Relaxed structures from a DFT study of these cases:
- C on O's site with added F near the interface of amorphous Al2O3 on amorphous InGaZnO4
- C on O's site near the interface of amorphous Al2O3 on amorphous InGaZnO4

They can include metastable forms and reference structures, such as a clean host or a free molecule. Learned potentials proposed many of the starting structures, and made any amorphous part.

A periodic cell (Al52CGa20In20O157Zn20, charge +6), relaxed in HSE06:
270
Lattice="11 0 0 0 11 0 0 0 25.6374" pbc="T T T"
Ga 8.293 3.739 0.28
O 7.54 9.443 0.289
O 0.238 9.888 0.266
In 2.561 3.931 0.465
Zn 6.88 0.218 0.659
Zn 3.477 0.616 0.703
O 5.654 7.215 0.73
Ga 5.659 5.287 0.994
In 10.906 6.118 1.031
O 8.979 5.295 1.125
In 3.506 7.44 1.106
In 9.387 9.056 1.063
O 5.765 3.198 1.165
O 1.356 7.676 1.2
O 3.816 5.335 1.376
O 9.083 2.66 1.574
Zn 10.985 2.852 1.593
O 0.374 0.93 1.755
O 2.95 2.238 1.766
O 3.231 10.016 1.764
Zn 1.404 9.614 1.852
O 0.937 4.471 2.122
O 5.825 0.275 2.405
O 9.783 7.505 2.546
O 8.792 10.517 2.521
Ga 5.73 2.101 2.558
O 6.391 5.532 2.744
Zn 8.492 5.868 2.912
Ga 10.351 0.251 3.093
O 4.121 7.754 3.074
Zn 8.806 2.861 3.421
In 4.205 9.901 3.538
Ga 2.795 2.1 3.557
O 0.427 9.69 3.594
Ga 1.576 4.896 3.742
O 7.105 2.15 3.809
Zn 4.926 4.686 3.776
In 6.057 7.368 3.836
O 4.574 2.674 3.926
Ga 10.819 7.914 4.016
In 7.333 10.931 4.09
O 1.095 6.598 4.224
O 9.488 4.393 4.401
O 2.93 0.541 4.549
O 10.066 1.452 4.454
O 5.978 9.376 4.46
O 1.583 3.132 4.597
O 3.217 5.102 4.579
Zn 3.054 7.097 4.64
O 7.925 6.848 4.687
Zn 1.591 10.161 5.107
O 6.2 4.352 5.317
O 3.063 8.947 5.301
Ga 5.904 2.519 5.437
Zn 10.738 3.234 5.479
O 8.659 10.05 5.483
O 5.036 6.913 5.622
O 10.523 8.053 5.85
O 6.694 0.96 5.942
In 8.168 5.004 5.853
In 8.395 8.169 6.333
In 9.775 0.523 6.383
In 2.676 3.905 6.45
Zn 3.256 0.925 6.468
O 4.437 2.586 6.675
In 4.578 8.545 6.735
O 0.669 10.615 6.746
Zn 5.474 5.424 6.796
O 0.679 4.468 6.907
Zn 0.043 6.288 6.905
O 9.896 2.494 7.123
O 9.049 6.334 7.285
O 4.403 10.616 7.347
Ga 0.329 8.942 7.405
O 3.657 5.289 7.527
O 6.694 8.706 7.465
O 7.431 4.109 7.574
In 6.615 10.815 7.639
O 1.307 7.496 7.804
O 2.36 2.127 7.915
O 8.56 0.423 8.125
In 8.073 2.462 8.524
Ga 4.34 2.234 8.605
O 9.909 9.131 8.581
In 0.101 3.341 8.681
O 5.983 5.998 8.703
O 6.096 1.642 8.823
O 4.117 8.342 8.826
Zn 8.069 5.506 8.884
Ga 4.352 5.328 9.195
Ga 4.227 10.125 9.16
Zn 1.799 1.093 9.536
Zn 1.754 7.02 9.578
In 6.152 7.896 9.622
O 3.748 0.753 9.826
O 10.986 1.523 9.818
O 9.233 3.982 9.794
O 6.012 10.025 9.802
O 4.134 3.589 9.855
O 1.693 10.075 9.851
In 9.666 10.977 9.866
O 8.092 7.114 10.137
Ga 9.672 8.022 10.052
O 1.152 4.327 10.2
O 10.908 6.759 10.311
O 3.242 6.129 10.386
O 8.171 1.354 10.56
Zn 6.337 0.737 10.678
C 1.984 9.58 10.964
Ga 2.698 3.853 11.054
O 1.968 8.35 11.197
O 9.771 9.452 11.237
In 10.646 5.165 11.484
O 5.749 6.921 11.507
O 2.169 2.103 11.626
In 8.678 2.9 11.709
Zn 3.659 0.942 11.846
Ga 4.085 6.419 12.018
O 2.365 10.307 12.016
Zn 7.571 6.636 12.103
O 5.419 1.234 12.277
O 10.56 3.288 12.461
O 3.438 4.713 12.498
O 8.301 4.823 12.49
Ga 0.659 1.756 12.638
O 10.526 0.395 13.064
Ga 9.957 9.419 13.09
O 8.362 8.07 13.185
Ga 2.296 8.804 13.268
O 3.607 7.548 13.352
O 0.183 5.595 13.512
O 0.517 8.409 13.573
O 8.043 2.109 13.652
Ga 6.209 1.787 13.802
O 6.079 3.678 13.942
Zn 4.229 4.147 14.084
Al 7.806 4.205 14.127
O 1.034 2.519 14.264
Al 10.988 3.994 14.266
O 6.514 10.373 14.328
Ga 7.245 8.739 14.436
Al 0.463 6.946 14.614
O 9.409 9.863 14.816
In 9.398 0.957 14.919
O 3.019 9.339 14.921
O 9.361 3.852 15.012
O 7.456 5.702 15.073
Al 3.752 7.578 15.245
O 4.187 5.77 15.358
O 2.005 6.783 15.414
O 5.752 7.714 15.382
O 5.436 1.519 15.499
O 3.226 3.46 15.701
O 10.196 7.226 15.811
Al 6.253 0.008 15.926
O 0.806 4.32 15.918
Al 5.854 5.842 15.919
Al 1.395 2.525 16.042
Al 2.479 5.141 16.038
Al 2.136 10.354 15.995
O 2.3 1.032 16.246
Al 8.611 6.495 16.204
O 8.091 8.296 16.308
Al 9.886 8.975 16.3
O 7.909 0.378 16.412
O 10.546 1.937 16.443
O 0.548 9.708 16.41
Al 4.679 2.797 16.513
Al 9.637 3.499 16.801
O 5.758 4.192 16.787
O 5.502 9.793 16.932
Al 6.462 8.247 17.075
O 8.881 5.127 17.294
O 3.87 7.726 17.279
O 8.002 2.837 17.405
O 6.694 6.428 17.461
Al 7.221 4.377 17.749
O 2.757 10.187 17.697
O 2.481 5.28 17.794
Al 7.896 1.192 17.958
O 4.284 2.01 17.996
O 1.554 2.632 18
Al 4.196 9.306 17.98
Al 2.644 1.139 18.198
Al 0.958 9.615 18.162
Al 2.717 6.905 18.387
O 10.119 9.131 18.432
O 10.338 3.521 18.515
O 1.345 7.981 18.585
O 6.448 0.557 18.716
Al 10.916 1.821 18.729
Al 1.169 4.342 18.657
O 0.913 0.251 18.828
O 9.365 0.853 18.842
O 6.733 8.517 18.813
O 0.114 5.759 18.889
Al 9.455 5.072 19.255
Al 7.206 6.807 19.28
O 8.951 6.874 19.328
Al 10.693 7.432 19.298
O 7.441 4.803 19.433
Al 5.1 1.543 19.551
O 4.53 9.355 19.718
Al 9.452 10.303 19.679
O 3.338 0.899 19.903
Al 6.356 9.99 19.898
O 3.457 6.756 19.969
O 1.909 4.255 20.331
O 0.498 1.93 20.461
O 5.97 2.83 20.5
O 5.933 6.422 20.451
O 7.986 10.209 20.56
Al 0.982 0.205 20.756
Al 4.83 7.784 20.831
O 5.545 0.379 20.945
Al 6.123 4.645 20.872
O 2.07 9.764 20.855
O 9.759 4.729 20.963
O 0.095 7.494 21.012
Al 3.743 10.501 21.005
Al 2.943 5.497 21.096
O 10.473 10.323 21.057
Al 1.32 3.032 21.49
O 6.186 8.827 21.511
O 4.361 4.599 21.696
Al 0.036 5.798 21.847
Al 1.65 8.178 21.803
Al 6.588 1.685 21.865
O 3.585 8.228 22.07
O 1.798 6.29 22.168
Al 7.582 9.647 22.197
O 8.251 2.351 22.269
Al 8.86 4.201 22.414
O 7.176 4.861 22.352
O 0.971 0.467 22.549
O 2.676 2.458 22.525
O 0.424 3.989 22.628
O 3.835 10.941 22.795
Al 4.124 3.369 22.946
Al 10.596 10.23 22.877
O 9.056 9.085 23.005
O 6.984 0.128 23.066
O 9.76 5.943 23.11
O 5.582 2.392 23.163
Al 2.434 0.858 23.335
O 0.76 8.86 23.296
Al 6.572 5.777 23.739
O 5.018 6.468 23.721
Al 4.119 7.929 23.702
Al 9.253 7.468 23.768
Al 5.322 10.847 23.765
Al 8.668 1.694 23.879
O 9.977 0.517 24.198
O 9.309 3.532 24.219
O 7.566 7.178 24.234
Al 0.095 3.895 24.314
O 5.337 9.147 24.286
O 4.04 3.468 24.711
O 2.807 8.072 24.847
O 2.109 0.517 24.987
Al 5.69 2.615 25.036
Al 1.022 8.41 25.029
O 6.692 4.619 25.126
O 7.477 1.956 25.195
O 1 5.114 25.183
O 10.254 7.66 25.232
Al 6.511 8.214 25.229
O 5.156 0.807 25.273
O 0.587 2.554 25.344
Al 0.402 0.717 25.502

A periodic cell (Al52Ga20In20O158Zn20), relaxed in r2SCAN:
270
Lattice="11 0 0 0 11 0 0 0 25.6374" pbc="T T T"
O 7.548 9.452 0.191
O 0.256 9.886 0.202
Ga 8.254 3.711 0.282
In 2.54 3.886 0.479
Zn 3.525 0.533 0.73
O 5.645 7.17 0.667
Zn 7.026 0.237 0.803
Ga 5.634 5.248 1.005
In 9.384 9.046 1.035
O 8.945 5.271 1.067
In 10.896 6.1 1.069
In 3.498 7.473 1.113
O 1.332 7.67 1.148
O 5.775 3.17 1.157
O 3.788 5.333 1.335
O 9.038 2.626 1.569
Zn 10.93 2.835 1.644
O 3.251 9.813 1.597
O 0.342 0.915 1.73
O 3.054 2.189 1.752
Zn 1.387 9.608 1.841
O 0.953 4.41 2.088
O 8.647 10.621 2.349
O 5.714 0.246 2.38
O 9.702 7.458 2.465
Ga 5.565 2.091 2.574
O 6.37 5.489 2.738
Zn 8.451 5.795 2.907
Ga 10.239 0.249 3.045
O 4.144 7.71 3.092
Zn 8.7 2.851 3.434
O 0.268 9.648 3.451
In 4.125 9.886 3.505
Ga 2.72 2.032 3.559
O 6.999 2.12 3.772
Ga 1.531 4.854 3.76
Zn 4.912 4.699 3.858
In 6.077 7.369 3.892
O 4.482 2.658 3.999
O 1.092 6.614 3.991
Ga 10.707 7.852 3.977
In 7.228 10.952 4.115
O 2.764 0.368 4.247
O 9.441 4.426 4.308
O 9.967 1.484 4.369
O 1.52 3.095 4.549
O 3.174 5.101 4.618
O 5.863 9.403 4.582
O 7.952 6.865 4.684
Zn 3.007 7.071 4.658
Zn 1.488 10.048 4.955
O 6.195 4.339 5.315
O 2.988 8.892 5.277
O 8.683 10.031 5.307
Zn 10.708 3.286 5.445
Ga 5.821 2.515 5.525
O 5.061 6.86 5.669
O 10.508 8.015 5.764
In 8.178 5.028 5.871
O 6.757 1.016 6.009
In 9.656 0.542 6.322
In 8.472 8.216 6.373
In 2.693 3.911 6.5
O 0.617 10.698 6.55
In 4.641 8.629 6.626
O 4.466 2.723 6.814
O 0.656 4.545 6.811
Zn 5.501 5.386 6.898
Zn 0.023 6.384 6.855
O 9.858 2.508 7.049
Zn 2.432 0.511 7.126
O 9.051 6.359 7.342
O 4.302 10.67 7.32
O 6.74 8.743 7.509
O 7.365 4.153 7.583
O 3.643 5.351 7.649
O 1.358 7.549 7.609
Ga 0.668 9.214 7.747
In 6.475 10.86 7.723
O 2.169 2.278 7.902
O 8.508 0.389 8.126
In 8.094 2.486 8.499
Ga 4.318 2.207 8.616
In 0.248 3.242 8.594
O 4.115 8.237 8.711
O 10.043 9.166 8.667
O 1.987 10.141 8.714
O 6.046 5.99 8.844
O 6.108 1.667 8.877
Zn 8.133 5.498 8.927
Ga 3.888 10.043 9.119
Zn 2.291 7.221 9.162
Ga 4.401 5.307 9.307
In 6.179 7.942 9.64
O 9.329 3.952 9.652
O 3.657 0.82 9.783
O 10.944 1.485 9.768
O 5.782 10.027 9.817
Zn 1.653 0.735 9.908
O 4.259 3.563 9.927
In 9.587 10.959 9.907
O 1.42 4.212 10.101
Ga 9.831 8.011 10.139
O 8.233 7.086 10.235
O 0.349 7.054 10.342
O 3.314 6.302 10.428
Zn 6.362 0.715 10.648
O 8.174 1.375 10.629
Ga 2.833 3.642 11.126
In 0.265 5.349 11.39
O 9.608 9.428 11.36
O 1.349 10.482 11.495
In 8.97 2.959 11.595
O 5.79 7.057 11.603
O 2.728 9.912 11.649
Zn 3.764 0.637 11.788
O 2.41 2.013 11.878
Zn 7.564 6.402 12.071
Ga 4.105 6.519 12.08
O 5.491 0.977 12.311
O 10.685 3.622 12.391
O 7.866 4.531 12.405
O 3.424 4.777 12.469
O 10.39 0.737 12.906
Ga 10.58 9.825 12.889
Ga 1.136 1.34 13.039
O 3.56 7.624 13.408
O 0.791 8.484 13.423
Ga 2.543 9.215 13.412
O 0.6 5.684 13.469
Ga 6.124 1.676 13.818
O 8.242 7.15 13.767
O 7.959 2.17 13.861
O 5.79 3.483 13.984
O 1.828 10.918 14.026
Al 7.55 3.993 14.057
Al 0.056 4.115 14.113
Zn 4.011 4.091 14.091
O 1.082 2.671 14.277
O 6.561 10.15 14.315
Ga 7.223 8.486 14.437
Al 0.697 7.08 14.488
O 9.518 9.819 14.464
O 9.399 4.328 14.843
In 9.348 0.908 14.854
O 7.194 5.291 15.243
O 3.223 9.271 15.213
Al 3.755 7.552 15.315
O 4.099 5.708 15.371
Al 8.814 6.122 15.415
O 10.279 7.191 15.523
O 5.734 7.591 15.463
O 5.408 1.355 15.553
O 2.019 6.838 15.578
O 3.149 3.431 15.785
Al 2.039 10.467 15.772
Al 9.86 8.881 15.929
Al 6.299 10.858 15.893
O 0.727 4.361 15.999
Al 1.345 2.576 16.064
Al 2.424 5.153 16.1
Al 5.708 5.778 16.059
O 8.135 8.357 16.228
O 10.477 2.05 16.274
O 7.948 0.311 16.379
O 2.188 1.078 16.381
O 0.442 9.699 16.363
Al 4.648 2.72 16.517
Al 9.717 3.668 16.69
O 5.625 4.13 16.958
O 5.57 9.715 16.98
Al 6.582 8.178 17.089
O 8.037 2.908 17.204
O 8.925 5.266 17.155
O 3.894 7.652 17.347
Al 7.273 4.485 17.586
O 6.569 6.386 17.57
O 2.692 10.189 17.686
Al 7.914 1.274 17.85
O 2.478 5.261 17.857
Al 4.139 9.294 17.88
O 4.219 1.935 18.003
O 1.484 2.651 18.076
Al 0.91 9.616 18.101
Al 2.571 1.089 18.204
Al 2.697 6.905 18.408
O 10.285 3.557 18.485
O 1.34 7.985 18.58
O 10.172 9.144 18.648
O 6.485 0.619 18.668
Al 1.143 4.361 18.686
O 0.861 0.263 18.85
O 9.34 0.921 18.823
Al 10.888 1.875 18.794
O 6.859 8.521 18.826
O 0.113 5.782 18.936
Al 9.441 5.084 19.243
Al 7.231 6.788 19.265
Al 10.672 7.476 19.332
O 7.499 4.747 19.358
Al 5.086 1.529 19.517
O 8.955 6.851 19.462
O 4.546 9.339 19.651
Al 9.456 10.372 19.701
Al 6.379 9.993 19.819
O 3.271 0.889 19.953
O 3.451 6.747 19.991
O 1.894 4.259 20.364
O 5.948 6.389 20.428
O 0.457 1.945 20.515
O 5.971 2.801 20.482
O 7.97 10.289 20.566
Al 1.001 0.208 20.758
Al 6.158 4.611 20.796
Al 4.848 7.772 20.784
O 5.529 0.351 20.888
O 2.057 9.742 20.859
O 9.796 4.669 20.953
O 0.117 7.478 21.048
Al 3.745 10.46 20.987
Al 2.96 5.484 21.108
O 10.444 10.416 21.112
Al 1.333 3.024 21.518
O 6.206 8.8 21.475
O 4.378 4.563 21.654
Al 6.582 1.642 21.839
Al 0.056 5.776 21.842
Al 1.663 8.172 21.805
O 3.614 8.255 22.039
O 8.25 2.315 22.241
O 1.831 6.281 22.197
Al 7.584 9.637 22.165
O 7.185 4.831 22.306
Al 8.864 4.173 22.388
O 2.705 2.452 22.52
O 1.022 0.464 22.565
O 0.458 3.991 22.657
O 3.868 10.924 22.792
Al 4.15 3.367 22.936
Al 10.61 10.242 22.892
O 6.962 0.102 23.04
O 9.053 9.07 22.985
O 5.601 2.384 23.145
O 9.749 5.923 23.08
Al 2.483 0.857 23.346
O 0.77 8.864 23.283
O 4.998 6.405 23.612
Al 6.56 5.736 23.702
Al 9.241 7.448 23.744
Al 4.118 7.877 23.669
Al 5.336 10.799 23.798
Al 8.675 1.691 23.864
O 9.985 0.521 24.181
O 9.301 3.513 24.184
O 7.548 7.145 24.192
Al 0.08 3.905 24.335
O 5.329 9.09 24.261
O 4.038 3.446 24.698
O 2.794 8.006 24.786
O 2.143 0.553 25.001
Al 5.683 2.578 25.035
Al 1.02 8.371 25.012
O 6.662 4.578 25.082
O 7.482 1.929 25.177
O 0.985 5.135 25.171
O 10.247 7.638 25.191
Al 6.521 8.193 25.214
O 5.17 0.782 25.268
O 0.57 2.559 25.355
Al 0.423 0.718 25.505

A periodic cell (Al52CFGa20In20O157Zn20, charge +5), relaxed in r2SCAN:
271
Lattice="11 0 0 0 11 0 0 0 25.6374" pbc="T T T"
O 0.29 9.87 0.241
Ga 8.271 3.59 0.342
O 7.59 9.419 0.264
Zn 6.915 0.199 0.518
In 2.587 3.879 0.513
Zn 3.541 0.46 0.609
O 5.68 7.181 0.706
Ga 5.73 5.282 1.022
In 10.942 6.056 1.029
In 9.454 8.986 0.998
O 9.014 5.146 1.092
O 1.378 7.654 1.139
O 5.955 3.098 1.2
In 3.551 7.431 1.158
O 3.89 5.282 1.427
O 3.19 2.105 1.646
O 3.388 9.776 1.612
O 9.037 2.489 1.684
Zn 10.932 2.857 1.658
O 0.483 0.941 1.76
Zn 1.515 9.594 1.786
O 0.935 4.451 2.146
O 5.912 0.116 2.306
O 9.74 7.396 2.466
Ga 5.759 1.951 2.559
O 9.012 10.371 2.565
O 6.458 5.505 2.795
Zn 8.524 5.662 2.927
Ga 10.54 0.228 3.129
O 4.279 7.702 3.199
Ga 2.859 1.901 3.422
O 0.572 9.662 3.512
In 4.302 9.845 3.5
Zn 8.734 2.648 3.561
Zn 4.957 4.613 3.742
O 1.3 6.755 3.84
Ga 10.877 7.9 3.825
O 4.622 2.602 3.895
Ga 1.478 4.888 3.868
In 7.487 10.692 3.903
O 7.056 1.793 3.97
In 6.103 7.246 4.156
O 2.965 0.292 4.299
O 1.679 2.963 4.288
O 9.328 4.31 4.287
O 10.147 1.3 4.568
O 3.285 5.114 4.572
O 6.043 9.387 4.628
Zn 3.075 7.087 4.693
O 7.976 6.838 4.903
Zn 1.665 9.988 5.111
Zn 10.947 3.019 5.4
O 6.179 4.299 5.391
Ga 5.82 2.472 5.493
O 3.13 8.835 5.51
O 10.605 8.136 5.609
O 0.827 4.803 5.763
O 8.533 10.211 5.787
In 8.234 4.907 5.925
O 5.08 6.844 6.019
In 2.739 3.839 6.199
Zn 0.213 6.455 6.441
In 8.719 8.128 6.536
O 7.079 1.738 6.581
O 4.199 2.236 6.563
In 9.994 0.513 6.682
In 4.663 8.622 6.911
O 0.956 10.548 6.867
Zn 2.718 0.825 6.974
O 9.744 2.619 7.003
O 1.498 2.361 7.052
Zn 5.668 5.365 7.111
In 7.016 10.774 7.198
O 9.364 6.193 7.26
O 4.934 10.636 7.317
O 6.931 8.67 7.644
O 1.396 7.3 7.74
O 4.028 4.458 7.847
O 7.311 4.481 7.838
Ga 0.791 9.02 7.981
O 8.606 0.436 8.435
In 7.93 2.544 8.408
O 9.977 8.898 8.394
Ga 4.352 2.605 8.464
In 0.155 2.95 8.566
Zn 8.536 5.595 8.948
O 3.313 0.977 8.983
O 5.857 1.678 9.043
O 4.295 8.866 9.142
Zn 1.168 6 9.164
O 5.772 6.275 9.242
Ga 4.814 10.832 9.204
O 9.495 3.962 9.52
Ga 4.261 5.327 9.525
O 0.004 1.126 9.562
O 1.479 4.128 9.601
In 6.408 8.207 9.628
O 1.592 9.489 9.637
Zn 1.73 0.421 10.04
O 2.911 6.426 9.971
Ga 9.909 8.189 10.081
O 4.266 3.55 10.238
O 8.273 7.204 10.204
Ga 2.865 8.255 10.174
In 9.306 0.416 10.489
O 6.125 10.201 10.457
O 0.066 6.878 10.572
O 8.005 2.065 10.684
Zn 6.057 2.238 10.882
Ga 2.505 3.411 10.978
O 9.758 9.568 11.369
O 1.981 1.738 11.506
In 9.419 3.405 11.56
Zn 8.332 6.459 12.021
O 2.609 7.893 12.005
F 3.568 10.244 11.964
O 4.957 5.756 12.079
In 1.203 6.247 12.242
C 5.207 6.872 12.174
O 5.562 7.986 12.242
O 2.566 4.618 12.323
Zn 5.537 10.634 12.31
O 5.238 1.55 12.411
O 7.929 4.695 12.376
O 10.735 4.671 12.539
O 10.07 1.425 12.589
Ga 0.927 1.433 12.968
Ga 2.269 9.304 13.083
O 8.302 7.961 13.206
Ga 9.844 9.081 13.175
O 0.451 8.205 13.543
O 1.46 10.831 13.768
Ga 5.861 2.325 13.898
Zn 3.516 4.24 13.857
O 7.678 2.467 13.975
O 5.487 4.127 14.09
Al 7.928 4.248 14.081
O 6.294 10.21 14.095
O 1 2.759 14.21
Al 0.111 4.325 14.268
O 1.121 5.833 14.415
Ga 7.016 8.54 14.392
In 9.188 1.2 14.747
O 9.448 10.079 14.655
O 3.066 9.102 14.794
O 9.48 4.032 14.888
O 7.407 5.671 15.023
O 3.823 5.893 15.151
Al 0.632 7.455 15.215
O 5.601 7.539 15.257
Al 5.608 5.492 15.353
O 5.251 1.565 15.472
Al 1.996 10.426 15.538
Al 3.71 7.633 15.623
Al 6.127 0.027 15.723
O 3.018 3.539 15.691
O 10.007 7.376 15.887
Al 1.284 2.535 16.033
Al 2.218 5.244 16.046
O 7.855 8.427 16.12
O 0.555 9.454 16.13
O 7.778 0.388 16.231
O 2.192 1.031 16.17
O 0.594 4.262 16.228
O 10.451 1.927 16.289
Al 8.438 6.556 16.279
O 2.015 7.135 16.286
Al 9.638 9.158 16.272
Al 4.496 2.895 16.489
Al 9.74 3.606 16.715
O 5.608 4.288 16.743
O 5.414 9.79 16.742
Al 6.252 8.146 17.042
O 7.941 2.909 17.21
O 8.921 5.153 17.246
O 6.877 6.461 17.423
O 4.142 7.738 17.426
O 2.679 10.13 17.466
Al 7.178 4.477 17.623
Al 7.815 1.257 17.79
O 2.523 5.21 17.817
O 4.185 2.033 17.945
Al 4.166 9.442 17.938
Al 0.907 9.598 17.915
O 1.472 2.556 17.986
Al 2.562 1.076 18.09
O 9.979 9.303 18.139
Al 2.629 6.926 18.267
O 10.271 3.486 18.507
O 6.39 0.573 18.602
Al 1.155 4.298 18.597
O 1.26 8.058 18.632
O 0.85 0.186 18.721
O 9.27 0.909 18.734
Al 10.856 1.81 18.731
O 6.717 8.563 18.724
O 0.118 5.732 18.841
Al 9.429 5.04 19.208
Al 7.234 6.861 19.231
O 8.98 6.92 19.33
Al 10.725 7.37 19.333
O 7.458 4.8 19.357
Al 5.058 1.56 19.474
Al 9.414 10.347 19.549
O 4.514 9.387 19.663
O 3.286 0.839 19.806
Al 6.346 10.013 19.824
O 3.371 6.778 19.899
O 1.871 4.202 20.296
O 5.913 6.42 20.346
O 0.478 1.856 20.428
O 5.965 2.83 20.425
O 7.975 10.238 20.487
Al 0.992 0.121 20.664
Al 4.796 7.769 20.741
Al 6.134 4.645 20.798
O 2.099 9.716 20.843
O 5.522 0.399 20.87
O 9.768 4.717 20.924
O 10.464 10.252 20.934
Al 2.933 5.462 21.007
O 0.112 7.436 21.034
Al 3.742 10.501 20.957
O 6.184 8.814 21.421
Al 1.306 2.971 21.457
O 4.359 4.584 21.624
Al 6.583 1.686 21.807
Al 0.062 5.732 21.843
Al 1.696 8.122 21.779
O 3.613 8.162 22.047
Al 7.591 9.62 22.114
O 8.265 2.325 22.211
O 1.824 6.216 22.154
O 7.19 4.848 22.294
Al 8.876 4.173 22.38
O 0.978 0.418 22.469
O 2.692 2.431 22.486
O 0.404 3.91 22.613
O 3.846 10.906 22.747
Al 10.612 10.18 22.799
Al 4.125 3.384 22.925
O 9.061 9.036 22.933
O 6.975 0.092 22.987
O 5.606 2.422 23.117
O 9.775 5.881 23.099
Al 2.435 0.822 23.276
O 0.788 8.829 23.258
Al 6.597 5.712 23.727
O 5.036 6.375 23.691
Al 9.268 7.422 23.725
Al 4.151 7.841 23.676
Al 5.338 10.778 23.703
Al 8.724 1.681 23.819
O 10.006 0.472 24.145
O 9.309 3.478 24.203
O 7.589 7.123 24.227
O 5.375 9.084 24.239
Al 0.095 3.86 24.318
O 4.058 3.444 24.707
O 2.847 8.006 24.816
O 2.123 0.501 24.937
Al 5.713 2.613 25.006
Al 1.07 8.359 24.99
O 7.517 1.889 25.14
O 6.684 4.543 25.112
O 5.193 0.77 25.191
O 1.047 5.071 25.159
O 10.291 7.612 25.176
Al 6.549 8.181 25.217
O 0.547 2.528 25.382
Al 0.428 0.7 25.494
